Calculated properties

Compound	Symmetry	Functional	Result
Co<sub>4</sub>Ga<sub>3</sub>Al	P4/mmm	r²SCAN	occupation n_3d per Co atom 8.0; occupied Co 3d band centre relative to E<sub>F</sub> -1.82 eV; occupation n_4s per Ga atom 1.0; occupied Ga 4s band centre relative to E<sub>F</sub> -7.81 eV; occupation n_4p per Ga atom 2.4; occupied Ga 4p band centre relative to E<sub>F</sub> -4.62 eV
CeCoPH	P4/nmm	r²SCAN	occupation n_3p per P atom 3.6; occupied P 3p band centre relative to E<sub>F</sub> -4.20 eV; occupation n_1s per H atom 1.1; occupied H 1s band centre relative to E<sub>F</sub> -4.22 eV
SrLaGa	Pnma	r²SCAN	occupation n_4p per Ga atom 2.8; occupied Ga 4p band centre relative to E<sub>F</sub> -1.20 eV
Sr<sub>4</sub>Ag<sub>3</sub>Au	Pmm2	r²SCAN	occupation n_4d per Ag atom 9.9; occupied Ag 4d band centre relative to E<sub>F</sub> -5.07 eV; occupation n_5d per Au atom 9.9; occupied Au 5d band centre relative to E<sub>F</sub> -4.63 eV
C10H10Cl4CuN2S	P-1	r²SCAN+rVV10	occupation n_2p per C atom 2.6; VBM-referenced center of mass of the occupied C 2p partial DOS -5.58 eV; occupation n_3p per S atom 3.7; VBM-referenced center of mass of the occupied S 3p partial DOS -3.34 eV; occupation n_3p per Cl atom 5.6; VBM-referenced center of mass of the occupied Cl 3p partial DOS -1.69 eV
BaPtGeSi<sub>2</sub>	I4mm	r²SCAN	occupation n_4p per Ge atom 3.1; occupied Ge 4p band centre relative to E<sub>F</sub> -3.34 eV; occupation n_3p per Si atom 2.8; occupied Si 3p band centre relative to E<sub>F</sub> -3.65 eV
Y<sub>3</sub>Sn<sub>5</sub>Bi<sub>2</sub>	Cmmm	r²SCAN+rVV10	occupation n_6s per Bi atom 1.7; occupied Bi 6s band centre relative to E<sub>F</sub> -11.18 eV; occupation n_6p per Bi atom 3.2; occupied Bi 6p band centre relative to E<sub>F</sub> -3.28 eV
CoSiF<sub>6</sub>	R-3	r²SCAN+U	occupation n_3d per Co atom 7.1; VBM-referenced center of mass of the occupied Co 3d partial DOS -1.97 eV; occupation n_3p per Si atom 0.6; VBM-referenced center of mass of the occupied Si 3p partial DOS -6.37 eV; occupation n_2p per F atom 5.7; VBM-referenced center of mass of the occupied F 2p partial DOS -4.10 eV